Calculated properties

rhombohedral SnRh2RuSc4 (R-3m), substitutional Zn impurity at the Sn site, on 1 of 4 sublattice sites / DFT-r2SCAN / electronic density of states near the Fermi level (within about 0.4 eV) 0.478 states/eV per atom
tetragonal AlRu2Si (P4/mmm) / PET-OMAD-S (machine-learned potential) (remark: without LO-TO splitting) / top zone-centre optical mode 388 cm^-1
tetragonal Zn3BeSe4 (I-42m), (1 0 0) surface, thickness t = 13.8 Å / DFT-r2SCAN / valence band maximum below the vacuum level 6.2 eV
TaOI2, neutral I-site vacancy (site 1 of 2) in a sheet, 32-atom cell, chemical potentials of the pure elements / r2SCAN+D3(BJ)-ATM / formation energy E_f 3.0 eV
La2CoAg (P21/m), (010) surface, 8.9 Å film / DFT-r2SCAN / calculated Eg 0.0 eV
rhombohedral In4Rh3 (R-3m), (0001) surface, thickness t = 21.7 Å / DFT-HSE06 (remark: doubtful: it includes the strain energy of another functional's geometry) / E_surf 1.1 J m⁻²
orthorhombic KRb4F5 (Immm), neutral interstitial F, 30-atom cell, chemical potentials of the pure elements / r2SCAN+D3(BJ)-ATM (remark: doubtful: it includes the strain energy of another functional's geometry) / formation energy E_f 0.3 eV
TiPtAu, (001) film, about 8 Å thick (on the ordered crystal's own axes) / PBEsol+DMFT / maximum dynamically screened moment of a d shell in the paramagnetic state 0.195 μ_B / maximum short-time (τ = 0) d-shell moment 1.586 μ_B / mass enhancement factor 1.148